DFT results

Ga<sub>2</sub>RhSc<sub>3</sub> (110) surface in P4/mmm, tetragonal, 9.3 Å film
functional: HSE06 hybrid DFT
average DOS within approximately ±0.2 eV of the Fermi level: 0.517 states/eV per atom

NiCoRu (100) surface in C2/m, monoclinic, 20.9 Å film
functional: HISS
calculated bandgap energy: 0.00 eV

NiPt<sub>7</sub> in Fm-3m, cubic, Co dopant on a Ni site, 1 in 4
functional: r2SCAN meta-GGA
substitution energy E<sub>sub</sub>: -0.38 eV

MgZr2As2 in P4/mbm
functional: DFT (PBEsol)
lowest zone-center optical phonon frequency (negative if imaginary): 69.10 1/cm

AlBiB<sub>2</sub>O<sub>6</sub> in C2, monoclinic
functional: DFT (PBEsol)
cell parameter a: 7.281 angstrom
lattice parameter b: 5.796 angstrom
cell parameter along the c axis: 6.993 angstrom

Cd<sub>4</sub>AsSe<sub>2</sub>I in I-42m, tetragonal, neutral vacant I site, 32-atom cell, from the pure elements
functional: PET-OMat-S (machine-learned potential)
defect formation energy: 2.17 eV

IrCoGe4 in P4/mmm, (101) surface, 10.0 Å film
functional: HSE06 hybrid DFT
vacuum work function: 4.88 eV

Cu<sub>2</sub>YO<sub>4</sub> in I4<sub>1</sub>/a, tetragonal
functional: MACE-MPA-0 (machine-learned potential)
C<sub>44</sub>: 50.46 GPa
highest Gamma-point phonon wavenumber of the calculated cell: 560.9 1/cm
polycrystalline Poisson's ratio ν (Hill average): 0.340
aggregate compressional wave velocity V<sub>P</sub>: 6.095 km s⁻¹
aggregate shear-wave velocity V<sub>S</sub>: 3.000 km s⁻¹
θ<sub>D</sub> from elastic constants: 447.5 K

Rh<sub>4</sub>MoZr<sub>5</sub> (110) surface in P4/mmm, tetragonal, 7.0 Å film
functional: r2SCAN meta-GGA
average DOS within approximately ±0.2 eV of the Fermi level: 0.768 states/eV per atom

LiCl2 in P-1, Mg substituting for Li, 1 in 8
functional: r2SCAN meta-GGA
net μ<sub>spin</sub> per cell: 0.997 μ_B
largest single-site spin moment (m<sub>max</sub>): 0.404 μ_B

CuPdCs<sub>2</sub>Cl<sub>6</sub> in I4/mmm, tetragonal, neutral interstitial Cs, 30-atom cell
functional: r2SCAN meta-GGA
average DOS within approximately ±0.4 eV of the Fermi level: 0.198 states/eV per atom

IrMgGe in P-62m, hexagonal, Al dopant on a Ge site (next to 3 Ir and 6 Mg), 1 in 9
functional: DFT-LDA
average DOS within approximately ±0.4 eV of the Fermi level: 0.336 states/eV per atom